Calculations on a C atom (in a molecule with no bond to the surface; bonded to 3 H and N; one of 4 alike) of intact adsorbed Hf(NEtMe)4 on low-cristobalite SiO2 (101) facet terminated by single silanols at 4.9/nm² (adsorbed at an areal density of 0.61/nm²) with r2SCAN ΔSCF on r2SCAN+rVV10 geometries (remark: its lab check passed, but had no case like this; at best metastable, as a reacted form is lower) yield an EB(C 1s) (adsorbate-free surface E_vac = 0, calibrated to one experimental line) of 290.82 eV.

Calculations on a C atom (bonded to 2 H, C and Ga; C-C 1.53 Å, C-Ga 2.00 Å; one of 2 alike) of intact adsorbed GaEt3 on p(2×2) asymmetric-dimer reconstruction of clean Si(100) (adsorbed at an areal density of 0.85/nm²) with PBEsol ΔSCF on r2SCAN+rVV10 geometries (remark: its lab check passed, but had no case like this; at best metastable, as a reacted form is lower) yield an EB(C 1s) (adsorbate-free surface E_vac = 0, calibrated to one experimental line) of 288.17 eV.

Calculations on a C atom (bonded to 2 H, C and Ru) of intact adsorbed (2,4-dimethylpentadienyl)(ethylcyclopentadienyl)ruthenium on Ru(0001)-p(2×2)-O (θ = 1/4, hcp sites) (adsorbed at an areal density of 0.99/nm²) with RPBE ΔSCF on r2SCAN+rVV10 geometries (remark: its lab check passed, but had no case like this) yield a C 1s BE (vs. EF, one-point calibration to experiment) of 283.93 eV.

With HSE06 ΔSCF on r2SCAN+rVV10 geometries, we obtain for a C atom (in C4H10Ga; bonded to 2 H, C and Ga; one of 2 alike) of the adsorbed product of the step O-H* + GaEt3 → O-GaEt2* + C2H6 on hydroxylated α-Al2O3(0001), with 15.3 bridging OH per nm² (coverage 0.73 per nm²) (remark: its lab check passed, but had no case like this; the product may have lower forms) an EB(C 1s) (adsorbate-free surface E_vac = 0, calibrated to one experimental line) of 287.67 eV.

Calculations on a C atom (in C4H12NSi; bonded to 3 H and Si; C-Si 1.91 Å) of reacted SiMe3(NMe2) (split into C4H12NSi (on Mo) and CH3 (on Mo)) on adsorbate-free Mo(110) (adsorbed at an areal density of 0.89/nm²) with r2SCAN ΔSCF on r2SCAN+rVV10 geometries (remark: its lab check passed, but had no case like this; other products may be lower) yield a C 1s BE (vs. EF, one-point calibration to experiment) of 284.01 eV.

Calculations on a C atom (bonded to O and 2 C; one of 2 alike) of intact adsorbed acetylacetone (enol) on non-crystalline HfO2 carrying 6.7 OH per nm² of surface (adsorbed at an areal density of 0.84/nm²) with PBEsol ΔSCF on r2SCAN+rVV10 geometries (remark: its lab check passed, but had no case like this; one small patch, and a learned potential made the glass; less sure, as electrons probably drifted into a level that the hole pulls down) yield an EB(C 1s) (adsorbate-free surface E_vac = 0, calibrated to one experimental line) of 292.12 eV.

With PBEsol ΔSCF on r2SCAN+rVV10 geometries, we obtain for a C atom (bonded to 3 H and N; one of 6 alike) of intact adsorbed SiH(NMe2)3 on adsorbate-free Rh(111) (adsorbed at an areal density of 1.01/nm²) (remark: its lab check passed, but had no case like this; partly dissociated, with a bond stretched by over 18%; at best metastable, as a reacted form is lower) a C 1s BE (vs. EF, one-point calibration to experiment) of 284.84 eV.